Simulation summary

We ran r²SCAN on neutral B in an interstitial position in Ge3LaTi in P6_3/mmc (30-atom host supercell) and found that its largest shift of a host atom is 0.260 Å.
We ran r²SCAN on a neutral P self-interstitial in As2Ga3P in Pm (24-atom host supercell) and found that its largest shift of a host atom is 1.281 Å.
When neutral O in an interstitial position in AlBaSrZn in R3m (28-atom host supercell) is calculated with r²SCAN, the largest shift of a host atom is 0.212 Å.
When a neutral Se interstitial in CuGeAsSe in R3m (28-atom cell) is calculated with r²SCAN, the largest shift of a host atom is 1.155 Å.
When a neutral Al monovacancy (10-fold site) in AgAl3Ga4 in P-1 (32-atom host supercell) is calculated with GGA-PBEsol (remark: doubtful: the cells may differ in a second way, such as a distortion that only some of them made, so their differences needn't come from the stated change), the largest shift of a host atom is 0.587 Å.
When a neutral H interstitial in TiIrAl3 in Pm-3m (30-atom cell) is calculated with r²SCAN, the largest shift of a host atom is 0.033 Å.
We ran GGA-PBEsol on a neutral Ca self-interstitial in BaCaCu2Si2 in P-3m1 (24-atom host supercell) and found that its largest shift of a host atom is 1.832 Å.
We ran r²SCAN on a neutral H interstitial in Sr2FeTaO6 in Fm-3m (30-atom cell) (remark: not the ground state) and found that its largest shift of a host atom is 0.195 Å.
We ran r²SCAN on a neutral H interstitial in KNa2Ag3P2 in R-3m (32-atom cell) and found that its largest shift of a host atom is 0.277 Å.
When a neutral He interstitial in Yb2RuH6 in Fm-3m (36-atom cell) is calculated with r²SCAN, the largest shift of a host atom is 0.031 Å.
When a neutral O self-interstitial in IrO4Rb4 in C2/m (36-atom host supercell) is calculated with r²SCAN, the largest shift of a host atom is 0.721 Å.
When a neutral Ag self-interstitial in Ag2Rb2SeTe in P-6m2 (24-atom host supercell) is calculated with r²SCAN, the largest shift of a host atom is 0.613 Å.
When a neutral Sr self-interstitial in O4SnSr2 in Pbam (28-atom host supercell) is calculated with r²SCAN, the largest shift of a host atom is 1.226 Å.
We ran HSE on a neutral P self-interstitial in P2PdRb2 in Cmcm (30-atom host supercell) and found that its largest shift of a host atom is 0.516 Å.
We ran r²SCAN on a neutral B interstitial in CaPtGa in P-6m2 (36-atom cell) and found that its largest shift of a host atom is 0.513 Å.
When a neutral Hg self-interstitial in Hg5S6Zn in P3m1 (36-atom host supercell) is calculated with r²SCAN, the largest shift of a host atom is 1.383 Å.
When a neutral C antisite on the B site in B2CPu in R-3m (24-atom host supercell) is calculated with GGA-PBEsol, the largest shift of a host atom is 0.114 Å.
We ran r²SCAN on a neutral P self-interstitial in AlIn5P6 in C2 (36-atom host supercell) and found that its largest shift of a host atom is 1.328 Å.
We ran r²SCAN on neutral Li in an interstitial position in Cd7MgSe6Te2 in C2 (32-atom host supercell) and found that its largest shift of a host atom is 0.171 Å.
We ran HSE on a neutral Sn interstitial in SnZnO2 in P-1 (32-atom cell) and found that its largest shift of a host atom is 1.180 Å.
When neutral Ar in an interstitial position in AgSe3Sn2Te in R-3m (28-atom host supercell) is calculated with r²SCAN, the largest shift of a host atom is 2.386 Å.
When a neutral O self-interstitial in Cd2GaNaO4 in I-42m (40-atom host supercell) is calculated with r²SCAN, the largest shift of a host atom is 0.750 Å.
We ran r²SCAN on a neutral Ga self-interstitial in As2Ga2InP in P3m1 (36-atom host supercell) and found that its largest shift of a host atom is 0.144 Å.
When a neutral Mo self-interstitial in Ge3Mo2 in C2/m (30-atom host supercell) is calculated with r²SCAN, the largest shift of a host atom is 1.758 Å.
When a neutral Se monovacancy (next to 2 Mn) in CsGdMnSe3 in Cmcm (36-atom host supercell) is calculated with GGA-PBEsol (remark: not the ground state), the largest shift of a host atom is 0.184 Å.
We ran r²SCAN on a neutral Si self-interstitial in RhSi2 in Cmce (48-atom host supercell) and found that its largest shift of a host atom is 2.350 Å.
When a neutral Sn self-interstitial in Ba3Sn2Zn2 in C2/m (28-atom host supercell) is calculated with r²SCAN, the largest shift of a host atom is 2.976 Å.
We ran GGA-PBEsol on neutral B in an interstitial position in As2EuMn2 in P-3m1 (30-atom host supercell) and found that its largest shift of a host atom is 0.267 Å.
We ran r²SCAN on a neutral Al self-interstitial in Al7AsGaN7 in Pm (32-atom host supercell) and found that its largest shift of a host atom is 0.677 Å.
When neutral N in an interstitial position in Pt2RhZn4 in I4/mmm (28-atom host supercell) is calculated with r²SCAN, the largest shift of a host atom is 0.183 Å.
When a neutral Se vacancy in Na3NbSe4 in I-43m (32-atom cell) is calculated with r²SCAN, the largest shift of a host atom is 0.202 Å.
We ran r²SCAN on a neutral Mg self-interstitial in Mg2NSnY in P4/mmm (30-atom host supercell) and found that its largest shift of a host atom is 1.186 Å.